DFT results

compound	system	functional	remark	increase in resistance-area product over the clean boundary [fΩ m²]	resistance-area product [fΩ m²]	mean probability of electron backscattering at the interface [%]	G/A (Landauer) [×10¹⁵ S/m²]
hcp Ru (11-24)[1-100] symmetrical tilt grain boundary containing Sn	substituting for Ru, 3.1 solute atoms per nm²	r2SCAN + Landauer transport	this method missed its lab check on pure metals' clean boundaries; may not be converged	0.017	0.760	57.2	0.7530
Co on the Si site at the (011) twin boundary in MnP-type NiSi	3.01 solute atoms per nm²	PBEsol + Landauer transport	the same calculation in r2SCAN missed its lab check on pure metals' clean boundaries; the solute hardly binds there; the solute's site lies off the boundary plane; what a magnetic solute adds depends strongly on the functional; may not be converged	0.85	2.63	60.0	0.2280
Mg solute at the Al Σ5(310)[001] STGB (fcc)	substituting for Al, 0.99 solute atoms per nm²	LAK + Landauer transport	the same calculation in r2SCAN missed its lab check on pure metals' clean boundaries; may not be converged	0.029	0.379	34.8	0.9185
bcc W Σ3 (112)[1-10] coherent twin boundary with Zn at the boundary	substituting for W, 2.71 solute atoms per nm²	PBEsol + SOC + Landauer transport	the same calculation in r2SCAN missed its lab check on pure metals' clean boundaries; the functionals differ widely on the added resistance; may not be converged	0.34	1.53	54.4	0.3561
C-doped Σ3 (111)[1-10] coherent twin grain boundary of fcc Ir	interstitial, 5.21 solute atoms per nm²	r2SCAN + Landauer transport	this method missed its lab check on pure metals' clean boundaries; the solute hardly binds there; the solute's site lies off the boundary plane; may not be converged	0.167	0.265	33.4	1.261
Zn-for-Cu substitution at the (211) twin boundary in θ-CuAl$_{2}$	2.71 solute atoms per nm²	LAK + Landauer transport	the same calculation in r2SCAN missed its lab check on pure metals' clean boundaries; may include another fault beside the boundary; may not be converged	0.018	0.966	47.4	0.4905
N at the Σ7 (111) twist grain boundary in fcc Cu	interstitial, 2.58 solute atoms per nm²	PBEsol + Landauer transport	the same calculation in r2SCAN missed its lab check on pure metals' clean boundaries; may not be converged	0.411	0.517	36.6	0.7067
Mg at the Σ7 (321) symmetric tilt boundary with a [-111] tilt axis in bcc molybdenum	substituting for Mo, 1.08 solute atoms per nm²	r2SCAN + Landauer transport	this method missed its lab check on pure metals' clean boundaries; may not be converged	0.088	0.854	50.4	0.5906
W substituting for Ni at the Σ3 (111)[1-10] symmetric tilt grain boundary in CsCl-type NiAl	3.52 solute atoms per nm²	LAK + Landauer transport	the same calculation in r2SCAN missed its lab check on pure metals' clean boundaries; may not be converged	0.586	1.30	58.4	0.4482
substitutional Sn (on Si) at the (113) twin interface in Strukturbericht C54 TiSi$_{2}$	1.4 solute atoms per nm², with a the shortest axis and c the longest	r2SCAN + Landauer transport	this method missed its lab check on pure metals' clean boundaries; may not be converged	0.090	1.76	51.4	0.2920
substitutional Zn on Al sites at the Σ5 (310)[001] STGB in L1₂ Al$_{3}$Sc	0.95 solute atoms per nm²	r2SCAN + Landauer transport	this method missed its lab check on pure metals' clean boundaries; may not be converged	0.010	1.80	51.0	0.2837
Ti-doped Σ3 (112)[1-10] symmetric tilt grain boundary of fcc Rh	substituting for Rh, 5.65 solute atoms per nm²	LAK + Landauer transport	the same calculation in r2SCAN missed its lab check on pure metals' clean boundaries; may not be converged	0.216	0.564	56.8	1.008
nickel replacing ruthenium at a Σ9 (221)/[1-10] symmetrical tilt grain boundary in RuAl with the CsCl structure	1.25 solute atoms per nm²	r2SCAN + Landauer transport	this method missed its lab check on pure metals' clean boundaries; the solute hardly binds there; the solute's site lies off the boundary plane; may not be converged	0.112	0.962	57.0	0.5927